Computed values

| compound | space group | system | experiment | functional | remark | result |
|---|---|---|---|---|---|---|
| LaRuGe | P4/nmm | - | - | DFT-r2SCAN | - | volume per atom 22.2 Å³/atom |
| Nb2MnFeRuSi | P21/m | - | - | DFT-r2SCAN | - | mass density 8.33 g/cm^3; energy above the convex hull of competing phases 35 meV/atom; E_coh 5.69 eV/atom; electronic density of states at the Fermi level N(EF) 0.63 per eV per atom |
| PtTiS4 | P2/m | - | - | DFT-HSE06 | - | calculated Eg 1.19 eV |
| Pd3PbSnGe | Pnma | - | - | DFT-r2SCAN | - | mass density 10.33 g/cm^3; energy above the convex hull of competing phases 64 meV/atom; E_coh 4.06 eV/atom; electronic density of states at the Fermi level N(EF) 0.33 per eV per atom |
| B4 MgS | - | - | MgS (Fm-3m): density = 2.68 g/cm³ (pycnometry), cohesive energy = 739 kJ/mol (heats of formation) | r2SCAN+rVV10 | - | mass density 2.08 g/cm^3; energy above the convex hull of competing phases 49 meV/atom; E_coh 4.10 eV/atom |
| PtGeSe | Pca21 | H interstitial | - | r2SCAN+rVV10, against HSE06's band edges | - | E_f(H_i⁺, EF = E_VBM) 1.06 eV |
| NbO(PO4) | P212121 | - | - | the study of doping limits (r2SCAN, against HSE06's band edges) | - | p-type doping limit above the VBM 1.49 eV |
| La2Sc5Zr3C2N8 | Cm | - | - | DFT-r2SCAN | - | bulk modulus 155 GPa |
| LiMgSn2Ta3WO16 | P-421m | - | - | DFT-r2SCAN | - | volume per atom 11.5 Å³/atom |
| Zr11N16 | P-4 | - | - | DFT-r2SCAN | - | magnetic moment 0.00 μB per atom |
| Ca6TiO8 | Fm-3m | (211) surface | - | DFT-r2SCAN | on (211), C next to Ca, H to O | adsorption energy ΔE_ads of CH4 dissociated into neighboring fragments, calculated with r2SCAN -0.41 eV |
| Bi6As10O23 | P1 | - | - | DFT-r2SCAN | - | magnetic moment 0.00 μB per atom |
| BaTiSiO5 | P21/c | - | - | DFT-HSE06 | - | calculated lowest direct bandgap 5.27 eV; bandgap calculated with spin–orbit coupling (SOC) 5.26 eV; mass density 4.15 g/cm^3; energy above the convex hull of competing phases 33 meV/atom |
| Ca2Al2S5 | C2/c | - | - | DFT-HSE06 | - | ΔEf -1.66 eV/atom |
| AgTiTaO5 | P-1 | - | - | DFT-HSE06 | - | volume per atom 15.0 Å³/atom |
| NaCuO | I4/mmm | - | - | DFT-HSE06 | - | calculated Eg 2.68 eV |